Compound, Space group, Case, observed, Functional, Remark, Result
CsCl-type CsBr, -, "V(Cs) migration, singly negative", -, RPA+ on r²SCAN's orbitals, not checked against measurements, migration barrier for the shortest hop (4.33 Å) 0.40 eV
PbUO4 (lead uranium oxide), Pbcm, interstitial lead (Pb(i)), -, r²SCAN with HSE06 band edges, further charges may be stable, "zero-phonon line energy E_ZPL for capture of an electron by the defect with charge +4 2.23 eV; d_FC (electron capture, initial charge state +4) 0.58 eV; mean phonon energy ħω for electron capture at q = +4 59 meV; lower-bound estimate of the Huang–Rhys parameter S for electron trapping in charge state +4 9.9; classical electron capture barrier ΔE_b (initial charge +4) 1.16 eV; luminescence peak if a centre of charge +4 captures an electron radiatively 1.65 eV"
BaFeIrP2, I4/mmm, random alloy, -, DFT (r2SCAN), -, enthalpy of mixing 7.7 meV/atom; alloy interaction parameter 0.077 eV per shared site; ρ 7.70 g/cc; unit-cell volume increase over the Vegard value -1.8 %
Cu2MgO4 (copper magnesium oxide), I41/a, nitrogen substitutional on oxygen (NO), -, r²SCAN with HSE06 band edges, -, unpaired electron count at charge +1 0.00; unpaired electron count at charge 0 1
GaSnICl4, C2/m, -, -, r²SCAN+rVV10, -, theoretical lowest direct bandgap 3.01 eV; theoretical band-gap energy (incl. SOC) 2.88 eV
(011)-oriented Sr10Al4Si6O surface, Immm, "SrO termination above Si and, on the other side, Si termination above Sr", -, DFT (r2SCAN), -, avg. surface energy γ_s 0.82 J m⁻²; mean tensile surface stress averaged over in-plane directions 0.6 N/m
rock-salt MgO, -, fluorine-gallium pair (FO–GaMg), -, hybrid DFT (HSE06), -, (2+/0) thermodynamic transition level above the valence band edge 4.69 eV; (2+/0) thermodynamic transition level below the conduction band edge 1.85 eV
(10-10)-oriented BaSiF6 surface, R-3m, F (out of 3 F) termination above 2 F (out of 3 F) and BaSi, -, DFT (r2SCAN), -, offset of occupied surface levels above the VB edge 0.43 eV; offset of the empty surface band minimum below the bulk CBM 0.42 eV; directionally averaged tensile surface stress 0.7 N/m
(100)-oriented Mg2Zn3SeS4 surface, I-4m2, Mg2Zn3SeS4 termination above Mg2Zn3SeS4, -, DFT (r2SCAN), -, E_surf 0.55 J m⁻²
(110)-oriented SbS2 surface, C2/m, "Sb termination above SbS, from the bulk band edges", -, r²SCAN+rVV10, -, VBM depth below vacuum 4.96 eV
ZnInAsTe, R3m, "(11-20) surface, ending in ZnInAsTe over ZnInAsTe, from the bulk band edges", -, r²SCAN+rVV10, -, CBM depth below vacuum 4.58 eV
AlSnSbO6, P-31c, antimony monovacancy (VSb), -, r²SCAN with HSE06 band edges, further charges may be stable, (3-/4-) thermodynamic transition level above the valence band edge 3.54 eV; (3-/4-) thermodynamic transition level below the conduction band edge 0.02 eV
(001)-oriented AlPSe4 surface, P-42c, "2 Se termination above AlP, from the bulk band edges", -, hybrid DFT (HSE06), -, CBM depth below vacuum 3.79 eV
greenockite (CdS), -, sulfur monovacancy (VS), -, DD-RSH-CAM, further charges may be stable, (2+/0) thermodynamic transition level above the valence band edge 1.65 eV; (2+/0) thermodynamic transition level below the conduction band edge 1.17 eV
AgGaSiSe4, I-4, Ga on Ag's site, -, r²SCAN+rVV10 with HSE06 band edges, further charges may be stable, photoluminescence linewidth at room temperature for recombination of a conduction-band electron with the defect in charge state +2 0.37 eV
Mg2SiSe4, Pnma, Se on Si's site, -, hybrid DFT (HSE06), -, (2+/1+) thermodynamic transition level above the valence band edge 0.17 eV; (2+/1+) thermodynamic transition level below the conduction band edge 2.89 eV; (1+/0) thermodynamic transition level above the valence band edge 0.73 eV; (1+/0) thermodynamic transition level below the conduction band edge 2.34 eV; (0/1-) thermodynamic transition level above the valence band edge 1.66 eV; (0/1-) thermodynamic transition level below the conduction band edge 1.41 eV
Y4Co4Ga intermetallic, C2/m, "(001) face, YCo termination above Y", -, DFT (r2SCAN), -, workfunction 3.18 eV
froodite (PdBi2), -, "(001) face, Bi termination above Bi and Pd", -, DFT (r2SCAN), -, directionally averaged tensile surface stress 0.5 N/m
4H-SiC, P63mc, Mg on Si's site next to Ti on Si's site, -, hybrid DFT (HSE06), shallow levels aren't counted, most positive stable charge state 1 e; lower limit of the stable charge-state range -2 e
BaSr2(AsO4)2, R-3m, "oxygen monovacancy (VO), site 18h at 0.16 0.84 0.56, in the growth that favours it most", -, r²SCAN with HSE06 band edges, "further charges may be stable; The perfect crystal gains by a distortion that a defect or a carrier set off in another calculation, so it is probably unstable at 0 K, and these numbers are for the undistorted form", formation energy with the Fermi level at midgap 0.07 eV
β-Ga2O3, C2/m, Ca on Ga's site next to Zn on Ga's site, -, hybrid DFT (HSE06), -, defect magnetic moment μ in the q = 0 state 2 Bohr magnetons; defect magnetic moment μ in the q = -1 state 1 Bohr magnetons; defect magnetic moment μ in the q = -2 state 0 Bohr magnetons
wurtz-kesterite Ag2CdSnS4, -, -, Ag2CdSnS4 (phase not stated): formation enthalpy -383.3 kJ/mol (298 K), r²SCAN+rVV10, -, formation energy -0.44 eV/atom
YZnAsO, P4/nmm, -, -, r²SCAN with HSE06 band edges, -, p-type limit of E_F − E_V -0.62 eV; n-type pinning energy below the conduction band minimum 0.86 eV
2H-WS2, P63/mmc, "nickel substitutional on tungsten (NiW), in the growth that favours it most", -, r²SCAN+rVV10 with HSE06 band edges, -, ΔE_f(q = -4) with the Fermi energy at the VBM 8.82 eV